Calculated properties

| crystal | space group | case | functional | remark | substitution energy E_sub [eV] |
|---|---|---|---|---|---|
| MoSeS | P-3m1 | Sb substituting for S (site 1 of 2), 1 in 12 | PBE+rVV10L | doubtful: it includes the strain energy of another functional's geometry | 2.29 |
| Cu | Fm-3m | Ag substituting for Cu, 1 in 27 | PBEsol | - | 0.45 |
| C15 HfW2 | Fd-3m | Re substituting for W, 1 in 16 | LAK | doubtful: it includes the strain energy of another functional's geometry | -0.73 |
| ordered Ga0.125Al0.875 | Cmmm, No. 65 | Zn_Ga, 1 in 4 | PBEsol | - | 0.06 |
| AuSrSi3 | I4mm, No. 107 | Ag_Au, 1 in 5 | vdW-DF-C09 | doubtful: it includes the strain energy of another functional's geometry | 0.81 |
| WNbS4 | P-6m2, No. 187 | P_S (next to 3 W), 1 in 16 | MACE-MPA-0 (machine-learned potential) | doubtful: it includes the strain energy of another functional's geometry | 1.28 |
| ordered Cd0.25Hg0.75Te | P-43m, No. 215 | Ga_Cd, 1 in 4 | PBE | doubtful | 0.40 |
| SnSi2C3 | Imm2 | P substituting for C (4-fold site), 1 in 15 | PBE | - | 1.55 |
| RuHfSr2O6 | I4/m, No. 87 | Pb_Sr, 1 in 6 | r2SCAN | doubtful: it includes the strain energy of another functional's geometry | 4.52 |
| VTiS4 | P-3m1, No. 164 | Ga_V, under -2.4% of biaxial strain in the (0001) plane, 1 in 4 | LDA | doubtful: it includes the strain energy of another functional's geometry | 2.81 |
| ordered Hf0.75Zr0.25O2 | Pmm2, No. 25 | Sc_Hf (site 1 of 2), 1 in 6 | PET-OMat-S+D3(BJ) (machine-learned potential) | - | 2.78 |
| AgYF4 | R-3m, No. 166 | Pb_Y, 1 in 4 | PBE | - | 7.96 |
| In3GaO6 | R3 | N substituting for O (site 2 of 2), 1 in 24 | r2SCAN | doubtful: it includes the strain energy of another functional's geometry | 4.98 |
| bismuth oxysulfide (Bi2O2S) | I4/mmm, No. 139 | Cl_O, 1 in 10 | LAK | doubtful: it includes the strain energy of another functional's geometry | 3.05 |
| ZrAsBr | - | O_Br in a sheet, 1 in 12 | SevenNet-l3i5+D3(BJ) (machine-learned potential) | - | -1.42 |
| ordered Cd0.2Zn0.8S0.2Se0.8 | Cm, No. 8 | Sb_Zn (site 1 of 4), 1 in 12 | PBEsol | - | 2.43 |
| ordered W0.75Mo0.25S0.5Se1.5 | P3m1, No. 156 | I_S (next to 3 Mo), 1 in 6 | LDA | doubtful: it includes the strain energy of another functional's geometry | 1.69 |
| RuSc2LaO6 | R3, No. 146 | Al_Ru, 1 in 4 | SevenNet-0 (machine-learned potential) | - | -5.65 |
| Si2GeN4 | P21/m, No. 11 | C_N (site 4 of 4), 1 in 16 | PBE | doubtful | 3.31 |
| stannite-type GaZn2CuS4 | - | Al_Zn, 1 in 8 | PBEsol | - | 0.89 |
| Al6CuNi2Pt | P3m1, No. 156 | Cd_Al (next to 6 Ni), 1 in 18 | r2SCAN+rVV10 | doubtful | 1.52 |
| ordered Si1.5Ge0.5C | I-4m2, No. 119 | Bi_Si (next to 4 C), 1 in 15 | PBEsol | doubtful: it includes the strain energy of another functional's geometry | 3.72 |
| TiTaW2Mo4 | R-3m | Hf substituting for Ti, 1 in 4 | r2SCAN | doubtful: it includes the strain energy of another functional's geometry | 0.39 |
| PdPtSi2 | Pmn21, No. 31 | Au_Pd, 1 in 8 | SevenNet-l3i5 (machine-learned potential) | - | 1.46 |